Computed values

Within HISS, a (100)-oriented surface of orthorhombic Sc3Cu [Pnma, orthorhombic] (9.2 Å film) is found to have a theoretical VBM–CBM gap of 0.0 eV.
hexagonal IrAl6Si2 [P-62m, hexagonal] was studied in HSE06 hybrid DFT, where its theoretical VBM–CBM gap equals 0.0 eV.
Ir3S2Te4 [C2/m] was studied in DFT-LDA, where its theoretical VBM–CBM gap equals 0.0 eV.
ScAuAg [P4/mmm] was studied in HSE12s, where its theoretical VBM–CBM gap equals 0.0 eV.
A (001) film of TaRh2 (about 12 Å thick, with Ir for the outermost Rh) was studied in mBEEF, where its theoretical VBM–CBM gap equals 0.0 eV.
The (100) surface of LaCuIrGe2 [I-4m2] (6.3 Å film) was studied in rev-vdW-DF2, where its theoretical VBM–CBM gap equals 0.0 eV.
hexagonal BaSrRu2O6 [P63/mmc, hexagonal] was studied in DFT-LDA, where its theoretical VBM–CBM gap equals 0.0 eV.
A (110)-oriented surface of cubic ScPtAgIn [F-43m, cubic] (7.0 Å film) was studied in HSE06 hybrid DFT, where its theoretical VBM–CBM gap equals 0.0 eV.
tetragonal Ba2RhAuN [P4/mmm, tetragonal] was studied in HSE06 hybrid DFT, where its theoretical VBM–CBM gap equals 0.0 eV.
Within DFT (PBEsol), tetragonal Cu8As [I4/mmm, tetragonal] is found to have a theoretical VBM–CBM gap of 0.0 eV.
Within HSE03, InGaSe3 [C2/m] is found to have a theoretical VBM–CBM gap of 1.3 eV.
Within DFT-LDA, CdSnAsSb [Cc] is found to have a theoretical VBM–CBM gap of 0.0 eV.
A (11-20)-oriented surface of hexagonal HfZrSbAs [P-6m2, hexagonal] (3.9 Å film) was studied in r2SCAN meta-GGA, where its theoretical VBM–CBM gap equals 0.0 eV.
A (11-20)-oriented surface of hexagonal ZrAuCu [P-6m2, hexagonal] (13.4 Å film) was studied in HISS, where its theoretical VBM–CBM gap equals 0.0 eV.
Within HSE06 hybrid DFT, a (110)-oriented surface of cubic double perovskite Cs2KInCl6 (11.5 Å film) is found to have a theoretical VBM–CBM gap of 4.8 eV.
A (001)-oriented surface of monoclinic IrN2 [P21/c, monoclinic] (6.9 Å film) was studied in HSE06 hybrid DFT, where its theoretical VBM–CBM gap equals 0.0 eV.
monoclinic ZrNbSe2Te2 [C2/m, monoclinic] was studied in BEEF-vdW, where its theoretical VBM–CBM gap equals 0.0 eV.
alpha′-Ag3In [Pm-3m] was studied in sX-LDA, where its theoretical VBM–CBM gap equals 0.0 eV.
Within HSE06 hybrid DFT, monoclinic SrCeI4 [C2/c, monoclinic] (remark: doubtful) is found to have a theoretical VBM–CBM gap of 0.7 eV.
The (110) surface of TiTa2Se4 [C2/m] (13.1 Å film) was studied in PBEsol+DMFT, where its theoretical VBM–CBM gap equals 0.0 eV.
Fe3Al [I4/mmm] was studied in HISS, where its theoretical VBM–CBM gap equals 0.0 eV. As measured, Fe3Al (Fm-3m) has a band gap of 0 eV (metallic, no gap).
Within HSE06 hybrid DFT, a (100)-oriented surface of orthorhombic Rb2GeClBr3 [Immm, orthorhombic] (12.9 Å film) is found to have a theoretical VBM–CBM gap of 2.1 eV.
A thin (100)-oriented layer of Ti3Ru4Al (about 9 Å thick ({110} on the underlying cubic axes)) was studied in DFT-LDA, where its theoretical VBM–CBM gap equals 0.0 eV.
CsClF6 [R-3] was studied in evGW0@PBEsol, where its theoretical VBM–CBM gap equals 7.2 eV.